Relaxed structures from a DFT study of interstitial Na at the perfect screw dislocation in ZnTe (F-43m)

They can include metastable forms and reference structures, such as a clean host or a free molecule. Learned potentials proposed many of the starting structures, and made any amorphous part.

The host after the guest has left (288 Te and 288 Zn atoms), relaxed in r2SCAN:
576
Lattice="22.9788 -21.1906 2.1604 22.2197 21.1906 -2.162 0 0 17.2967" pbc="T T T"
Zn 32.438 11.08 -0.977
Te 14.889 10.076 -0.897
Zn 29.901 7.608 -0.766
Te 29.921 10.241 -0.777
Zn 17.4 10.931 -0.725
Te 17.41 13.564 -0.737
Zn 27.392 14.605 -0.662
Te 19.928 6.556 -0.582
Te 27.423 6.684 -0.583
Te 22.412 10.127 -0.617
Zn 24.897 11.05 -0.631
Te 24.903 13.695 -0.588
Zn 19.887 14.501 -0.601
Zn 22.409 7.484 -0.541
Te 19.878 17.142 -0.469
Zn 19.947 3.914 -0.391
Zn 22.344 18.07 -0.405
Te 22.245 20.71 -0.103
Zn 17.652 0.367 0.048
Zn 25.069 0.465 0.011
Te 15.209 -0.56 0.147
Te 30.013 -0.414 0.078
Zn 22.72 -3.122 0.327
Te 6.094 3.156 0.346
Te 27.768 -3.941 0.427
Zn 30.281 -3.089 0.524
Zn 15.238 -3.174 0.564
Zn 38.748 3.841 0.585
Zn 8.543 4.102 0.64
Te 32.832 -7.486 0.838
Te 8.585 6.724 0.76
Zn 35.889 0.396 0.908
Zn 12.749 -6.66 0.983
Te 12.747 -4.03 0.98
Te 36.186 3.049 0.978
Te 11.112 10.145 1.007
Zn 35.358 -6.669 1.117
Te 35.381 -4.03 1.069
Zn 11.119 7.495 1.116
Zn 33.708 7.545 1.094
Te 33.704 10.186 1.149
Zn 13.631 10.979 1.23
Te 10.222 -7.466 1.274
Zn 37.918 -3.173 1.367
Te 13.677 2.942 1.402
Te 16.156 6.523 1.431
Te 31.174 6.755 1.375
Zn 28.656 11.109 1.407
Zn 16.159 14.442 1.412
Zn 31.108 4.14 1.462
Te 18.66 10.06 1.456
Te 26.167 10.192 1.524
Zn 21.144 10.987 1.54
Te 28.668 13.752 1.474
Zn 7.664 -3.075 1.552
Zn 16.164 3.863 1.623
Te 23.679 6.621 1.634
Zn 18.654 7.416 1.555
Zn 26.156 7.55 1.58
Te 21.15 13.631 1.561
Zn 23.632 14.553 1.587
Te 5.156 -3.935 1.661
Te 23.615 17.199 1.735
Te 21.229 3.041 1.808
Te 28.679 3.163 1.756
Zn 23.693 3.979 1.811
Te 7.418 -0.408 1.971
Zn 40.216 0.317 2.024
Te 37.852 -0.71 2.129
Zn 2.471 0.466 2.073
Te 18.91 -0.522 2.235
Te 26.326 -0.435 2.208
Zn 13.814 0.314 2.203
Zn 21.363 0.409 2.17
Zn 28.75 0.548 2.188
Zn 9.68 0.696 2.448
Te 21.589 -18.155 2.491
Zn 24.058 -17.218 2.466
Te 23.993 -3.992 2.514
Zn 18.976 -3.162 2.533
Zn 26.477 -3.081 2.548
Zn 4.82 4.038 2.523
Te 24.049 -14.571 2.646
Zn 19.018 -13.772 2.737
Zn 26.533 -13.65 2.699
Zn 21.519 -10.205 2.731
Te 21.524 -7.554 2.696
Zn 24.013 -6.643 2.674
Te 16.501 -4.069 2.717
Te 40.037 2.95 2.666
Te 19.026 -11.116 2.817
Te 26.548 -11.001 2.751
Te 29.062 -7.443 2.795
Zn 16.512 -6.706 2.835
Te 31.609 -3.896 2.759
Te 9.856 3.257 2.832
Te 16.517 -14.677 2.89
Zn 29.044 -10.095 2.876
Zn 31.58 -6.567 2.953
Zn 14.011 -10.2 3.06
Te 14.009 -7.559 3.11
Zn 11.504 -3.082 3.174
Zn 34.161 -3.102 3.202
Te 34.375 -0.441 3.218
Zn 34.985 4.008 3.192
Te 34.965 6.646 3.217
Te 36.614 -7.571 3.315
Te 12.385 6.579 3.335
Zn 32.438 11.081 3.347
Te 11.643 -0.49 3.441
Te 14.889 10.076 3.427
Zn 8.959 -6.56 3.479
Zn 12.43 3.927 3.451
Te 29.921 10.241 3.547
Te 39.143 -4.134 3.583
Te 8.974 -3.906 3.643
Te 32.408 3.298 3.599
Zn 14.901 7.43 3.552
Zn 29.901 7.608 3.559
Zn 17.401 10.931 3.599
Te 17.41 13.564 3.586
Te 19.928 6.557 3.742
Te 27.423 6.684 3.741
Te 22.412 10.128 3.708
Zn 24.897 11.05 3.693
Te 24.903 13.695 3.736
Zn 19.887 14.501 3.723
Zn 27.392 14.605 3.662
Zn 32.225 0.739 3.833
Te 17.472 2.991 3.849
Zn 22.409 7.484 3.783
Zn 41.586 -3.175 3.866
Zn 3.872 -3.073 3.863
Zn 19.947 3.914 3.933
Zn 27.412 4.049 3.905
Te 19.878 17.142 3.855
Zn 22.344 18.07 3.92
Te 24.96 3.098 3.997
Te 41.518 -0.536 4.167
Te 3.731 -0.428 4.197
Zn 6.161 0.543 4.189
Te 22.245 20.71 4.221
Zn 43.956 0.398 4.253
Zn 25.069 0.465 4.334
Te 22.62 -0.48 4.362
Te 30.013 -0.414 4.401
Zn 17.651 0.367 4.372
Te 15.209 -0.56 4.471
Te 25.336 -18.09 4.601
Zn 20.292 -17.293 4.697
Te 20.242 -4.039 4.707
Zn 22.72 -3.122 4.652
Te 6.093 3.156 4.671
Zn 22.775 -13.714 4.821
Te 27.768 -3.941 4.751
Zn 30.281 -3.089 4.848
Te 20.288 -14.637 4.873
Te 27.802 -14.513 4.863
Te 22.786 -11.063 4.888
Zn 25.276 -10.149 4.905
Te 25.285 -7.498 4.851
Zn 20.262 -6.684 4.856
Zn 27.78 -6.597 4.929
Zn 15.238 -3.174 4.888
Zn 38.747 3.84 4.909
Zn 17.773 -10.23 4.997
Te 17.773 -7.585 4.985
Zn 8.543 4.102 4.964
Zn 15.278 -13.748 5.095
Zn 30.288 -13.608 5.058
Te 30.306 -10.968 5.062
Te 8.585 6.724 5.084
Te 15.269 -11.1 5.189
Te 32.832 -7.486 5.162
Zn 35.893 0.392 5.232
Zn 32.826 -10.14 5.286
Zn 12.748 -6.66 5.307
Te 12.747 -4.03 5.304
Te 36.187 3.046 5.302
Te 11.112 10.145 5.331
Zn 35.358 -6.667 5.441
Te 35.383 -4.029 5.394
Zn 11.119 7.495 5.441
Zn 33.708 7.545 5.418
Te 33.703 10.186 5.473
Te 10.222 -7.466 5.598
Zn 13.632 10.979 5.555
Zn 37.921 -3.174 5.693
Te 13.677 2.942 5.726
Te 31.174 6.754 5.699
Zn 28.656 11.108 5.731
Zn 16.16 14.44 5.736
Zn 31.108 4.14 5.787
Te 16.156 6.523 5.755
Te 18.66 10.06 5.78
Te 26.167 10.192 5.848
Te 28.668 13.752 5.798
Zn 7.664 -3.075 5.876
Zn 16.164 3.863 5.947
Zn 18.654 7.416 5.879
Zn 26.156 7.55 5.904
Zn 21.144 10.987 5.864
Te 21.15 13.632 5.885
Zn 23.632 14.553 5.911
Te 5.156 -3.935 5.986
Te 23.679 6.621 5.958
Te 21.229 3.041 6.132
Te 28.679 3.163 6.08
Zn 23.693 3.979 6.136
Te 23.615 17.199 6.059
Te 7.418 -0.408 6.295
Zn 40.216 0.315 6.346
Zn 2.47 0.465 6.397
Te 37.854 -0.711 6.456
Te 26.326 -0.435 6.532
Zn 13.814 0.314 6.527
Zn 21.363 0.409 6.494
Zn 28.75 0.548 6.512
Te 18.91 -0.522 6.559
Te 21.589 -18.154 6.816
Zn 24.058 -17.218 6.79
Te 23.993 -3.992 6.838
Zn 9.68 0.696 6.772
Zn 4.82 4.037 6.848
Zn 18.976 -3.162 6.857
Zn 26.477 -3.081 6.873
Te 24.049 -14.57 6.97
Zn 26.533 -13.65 7.024
Te 21.524 -7.553 7.02
Zn 24.013 -6.643 6.998
Te 16.501 -4.069 7.041
Te 40.037 2.949 6.989
Zn 19.018 -13.772 7.062
Te 19.026 -11.116 7.141
Te 26.548 -11.001 7.075
Zn 21.519 -10.205 7.055
Te 29.063 -7.443 7.119
Te 31.609 -3.896 7.083
Te 16.517 -14.677 7.214
Zn 29.044 -10.095 7.2
Zn 16.512 -6.707 7.159
Te 9.856 3.257 7.156
Zn 31.58 -6.568 7.277
Zn 14.011 -10.2 7.384
Te 14.009 -7.559 7.434
Zn 11.504 -3.082 7.498
Zn 34.161 -3.101 7.525
Te 34.375 -0.439 7.542
Zn 34.986 4.008 7.514
Te 34.965 6.646 7.541
Te 36.615 -7.571 7.639
Te 12.385 6.579 7.659
Zn 32.438 11.081 7.672
Zn 8.959 -6.56 7.804
Te 11.643 -0.49 7.765
Zn 12.43 3.927 7.775
Te 14.889 10.076 7.751
Te 39.144 -4.136 7.907
Te 32.409 3.298 7.924
Zn 14.901 7.429 7.876
Zn 29.901 7.608 7.883
Te 29.921 10.241 7.872
Zn 17.401 10.931 7.923
Te 17.411 13.564 7.911
Te 8.974 -3.906 7.967
Te 22.412 10.128 8.032
Zn 24.897 11.05 8.017
Zn 19.887 14.502 8.048
Zn 27.392 14.605 7.987
Te 19.928 6.557 8.067
Te 27.423 6.684 8.065
Zn 22.409 7.484 8.107
Te 24.903 13.695 8.06
Zn 41.586 -3.174 8.19
Zn 3.872 -3.073 8.187
Zn 32.223 0.739 8.155
Te 17.472 2.99 8.174
Zn 27.413 4.049 8.229
Te 19.878 17.142 8.179
Zn 22.344 18.07 8.244
Te 24.96 3.098 8.321
Zn 19.947 3.914 8.257
Te 41.515 -0.535 8.493
Te 3.731 -0.428 8.521
Zn 6.161 0.543 8.513
Te 22.245 20.71 8.545
Zn 43.955 0.397 8.577
Te 22.62 -0.48 8.686
Te 30.013 -0.414 8.726
Zn 17.652 0.367 8.696
Zn 25.069 0.465 8.659
Te 15.209 -0.56 8.795
Te 25.336 -18.091 8.926
Zn 20.291 -17.293 9.021
Te 20.242 -4.038 9.031
Zn 22.72 -3.122 8.976
Te 6.093 3.156 8.995
Zn 22.775 -13.714 9.145
Te 27.768 -3.941 9.075
Te 20.288 -14.637 9.198
Te 27.802 -14.513 9.187
Te 22.786 -11.063 9.213
Zn 25.277 -10.149 9.229
Te 25.286 -7.498 9.175
Zn 20.262 -6.684 9.18
Zn 15.238 -3.174 9.212
Zn 30.282 -3.089 9.173
Zn 38.749 3.841 9.232
Zn 17.773 -10.23 9.321
Te 17.773 -7.586 9.309
Zn 27.781 -6.597 9.253
Zn 8.543 4.101 9.288
Zn 15.279 -13.749 9.419
Zn 30.288 -13.608 9.382
Te 30.306 -10.968 9.386
Te 8.585 6.724 9.408
Te 15.269 -11.1 9.513
Te 32.832 -7.486 9.486
Zn 32.826 -10.14 9.61
Zn 12.748 -6.66 9.631
Te 12.747 -4.03 9.628
Zn 35.896 0.394 9.552
Te 36.188 3.047 9.625
Te 35.381 -4.029 9.718
Zn 33.708 7.544 9.742
Te 11.112 10.145 9.655
Zn 35.358 -6.668 9.765
Zn 11.119 7.495 9.765
Te 33.703 10.185 9.797
Te 10.222 -7.466 9.922
Zn 13.632 10.979 9.879
Zn 37.92 -3.178 10.016
Te 31.174 6.754 10.023
Te 13.677 2.942 10.05
Zn 31.108 4.14 10.113
Te 16.156 6.522 10.079
Te 18.66 10.059 10.104
Zn 28.656 11.108 10.055
Te 28.668 13.752 10.122
Zn 16.16 14.44 10.06
Zn 7.664 -3.075 10.201
Zn 18.654 7.416 10.203
Zn 26.156 7.55 10.228
Te 26.167 10.192 10.172
Zn 21.144 10.987 10.188
Te 21.15 13.632 10.209
Zn 23.632 14.553 10.236
Te 5.156 -3.935 10.31
Zn 16.164 3.863 10.271
Te 23.679 6.621 10.282
Te 28.679 3.162 10.404
Te 23.615 17.199 10.383
Te 21.229 3.041 10.456
Zn 23.693 3.979 10.46
Te 7.419 -0.408 10.619
Zn 40.214 0.318 10.672
Zn 2.47 0.465 10.721
Te 37.851 -0.714 10.781
Zn 21.363 0.409 10.818
Zn 28.751 0.548 10.837
Te 18.91 -0.522 10.883
Te 26.327 -0.435 10.857
Zn 13.814 0.314 10.851
Te 21.589 -18.155 11.14
Zn 24.058 -17.218 11.115
Zn 9.68 0.696 11.096
Te 23.994 -3.992 11.162
Zn 18.976 -3.162 11.181
Zn 26.478 -3.08 11.197
Zn 4.819 4.037 11.172
Te 24.049 -14.571 11.294
Zn 26.533 -13.649 11.348
Te 21.524 -7.553 11.344
Zn 24.013 -6.643 11.323
Te 40.036 2.95 11.314
Zn 19.018 -13.771 11.386
Te 26.548 -11.001 11.399
Zn 21.519 -10.204 11.38
Te 29.063 -7.443 11.443
Te 16.501 -4.07 11.365
Te 31.61 -3.895 11.408
Te 16.518 -14.677 11.538
Te 19.026 -11.116 11.465
Zn 29.044 -10.095 11.524
Zn 16.512 -6.707 11.483
Te 9.856 3.257 11.48
Zn 31.58 -6.567 11.601
Zn 14.011 -10.2 11.708
Te 14.009 -7.559 11.758
Zn 11.504 -3.083 11.822
Zn 34.162 -3.099 11.849
Zn 34.985 4.007 11.839
Te 34.375 -0.437 11.866
Te 34.965 6.645 11.865
Te 36.614 -7.571 11.963
Te 12.385 6.579 11.983
Zn 32.438 11.081 11.996
Zn 8.959 -6.56 12.128
Te 11.643 -0.49 12.089
Zn 12.43 3.927 12.1
Te 14.889 10.076 12.075
Te 39.144 -4.136 12.232
Te 32.409 3.297 12.249
Zn 14.901 7.429 12.2
Zn 29.901 7.608 12.207
Te 29.921 10.241 12.196
Zn 17.401 10.931 12.247
Te 17.411 13.564 12.235
Te 8.974 -3.906 12.291
Zn 24.897 11.049 12.341
Zn 27.392 14.605 12.311
Te 19.928 6.557 12.391
Te 27.423 6.684 12.39
Zn 22.409 7.484 12.432
Te 22.412 10.128 12.356
Te 24.903 13.695 12.384
Zn 19.887 14.501 12.372
Zn 41.586 -3.175 12.514
Zn 3.872 -3.073 12.511
Zn 32.224 0.738 12.482
Te 17.472 2.99 12.498
Te 19.878 17.142 12.503
Te 24.96 3.098 12.645
Zn 19.947 3.914 12.581
Zn 27.412 4.049 12.553
Zn 22.344 18.07 12.568
Te 41.515 -0.535 12.817
Te 3.731 -0.428 12.845
Zn 6.162 0.543 12.837
Zn 43.955 0.396 12.902
Te 22.246 20.71 12.869
Te 22.62 -0.48 13.01
Zn 17.652 0.367 13.02
Zn 25.069 0.465 12.983
Te 15.209 -0.56 13.119
Te 30.012 -0.414 13.051
Te 25.336 -18.091 13.25
Zn 20.291 -17.293 13.345
Zn 22.72 -3.122 13.3
Te 6.094 3.156 13.319
Te 20.242 -4.038 13.355
Te 27.768 -3.941 13.4
Te 20.288 -14.637 13.522
Te 27.801 -14.513 13.511
Zn 22.775 -13.715 13.469
Te 22.786 -11.063 13.537
Te 25.285 -7.498 13.499
Zn 20.262 -6.684 13.504
Zn 15.238 -3.174 13.536
Zn 30.281 -3.089 13.497
Zn 17.773 -10.23 13.645
Zn 25.276 -10.149 13.553
Te 17.773 -7.585 13.634
Zn 27.78 -6.597 13.577
Zn 38.748 3.841 13.558
Zn 8.543 4.101 13.612
Zn 15.279 -13.749 13.742
Zn 30.288 -13.608 13.706
Te 30.306 -10.968 13.711
Te 8.585 6.724 13.732
Te 15.269 -11.1 13.837
Te 32.832 -7.486 13.81
Zn 32.826 -10.14 13.934
Zn 35.89 0.396 13.88
Zn 12.749 -6.66 13.955
Te 12.747 -4.03 13.953
Te 35.381 -4.029 14.041
Te 36.187 3.048 13.951
Te 11.112 10.145 13.979
Zn 35.358 -6.668 14.089
Zn 11.119 7.495 14.089
Zn 33.708 7.544 14.066
Te 33.704 10.185 14.121
Te 10.222 -7.466 14.247
Zn 13.631 10.979 14.203
Zn 37.918 -3.175 14.34
Te 31.174 6.754 14.347
Te 13.677 2.942 14.375
Zn 31.108 4.14 14.435
Te 16.156 6.523 14.403
Te 18.66 10.059 14.429
Zn 28.656 11.109 14.38
Te 28.668 13.752 14.446
Zn 16.16 14.441 14.384
Zn 7.664 -3.075 14.525
Zn 18.654 7.416 14.528
Te 26.167 10.192 14.496
Zn 21.145 10.987 14.512
Te 21.15 13.631 14.533
Te 5.156 -3.935 14.634
Zn 16.164 3.863 14.595
Te 23.679 6.621 14.606
Zn 26.156 7.55 14.552
Zn 23.632 14.553 14.56
Te 28.679 3.163 14.729
Te 23.615 17.199 14.707
Te 21.229 3.041 14.78
Zn 23.693 3.979 14.784
Te 7.418 -0.408 14.943
Zn 40.214 0.317 14.996
Zn 2.471 0.465 15.045
Te 37.851 -0.711 15.103
Zn 21.363 0.409 15.142
Te 18.91 -0.522 15.207
Te 26.326 -0.435 15.181
Zn 13.814 0.314 15.175
Zn 28.75 0.548 15.161
Zn 24.058 -17.219 15.439
Zn 9.68 0.696 15.421
Te 21.588 -18.155 15.464
Te 23.994 -3.992 15.486
Zn 18.976 -3.162 15.505
Zn 26.478 -3.08 15.521
Zn 4.82 4.037 15.496
Te 24.049 -14.571 15.618
Zn 24.013 -6.643 15.647
Te 40.037 2.95 15.639
Zn 19.018 -13.772 15.71
Zn 26.533 -13.65 15.672
Te 26.548 -11.001 15.724
Zn 21.518 -10.205 15.704
Te 21.524 -7.553 15.668
Te 16.501 -4.069 15.689
Te 31.609 -3.896 15.732
Te 19.026 -11.116 15.789
Zn 29.044 -10.095 15.848
Te 29.063 -7.443 15.767
Zn 16.512 -6.707 15.807
Te 9.856 3.257 15.804
Te 16.517 -14.676 15.862
Zn 31.58 -6.568 15.925
Zn 14.011 -10.2 16.032
Te 14.009 -7.559 16.082
Zn 11.504 -3.083 16.146
Zn 34.161 -3.101 16.174
Te 34.375 -0.44 16.19
Zn 34.985 4.009 16.163
Te 34.965 6.647 16.189
Te 36.615 -7.572 16.287
Te 12.384 6.579 16.307
Te 11.643 -0.49 16.414
Zn 12.43 3.927 16.424
Zn 8.959 -6.56 16.452
Zn 14.901 7.43 16.524
Te 39.143 -4.135 16.556
Te 8.974 -3.906 16.616
Te 32.409 3.298 16.572
Zn 41.586 -3.175 16.838
Zn 3.872 -3.073 16.835
Zn 32.225 0.739 16.805
Te 17.472 2.99 16.822
Zn 27.412 4.049 16.878
Te 24.96 3.098 16.969
Te 41.516 -0.536 17.141
Te 3.731 -0.428 17.169
Zn 43.955 0.396 17.225
Zn 6.161 0.543 17.161
Te 22.62 -0.48 17.334
Te 25.336 -18.091 17.574
Zn 20.291 -17.293 17.669
Te 20.242 -4.039 17.679
Te 20.288 -14.637 17.846
Te 27.801 -14.513 17.835
Zn 22.775 -13.715 17.794
Te 25.285 -7.498 17.823
Zn 20.262 -6.684 17.828
Te 22.785 -11.063 17.861
Zn 25.276 -10.149 17.877
Zn 27.78 -6.597 17.901
Zn 30.288 -13.608 18.03
Te 30.306 -10.969 18.035
Zn 17.773 -10.23 17.969
Te 17.773 -7.585 17.958
Zn 15.278 -13.748 18.067
Te 15.269 -11.1 18.161
Zn 32.826 -10.14 18.258
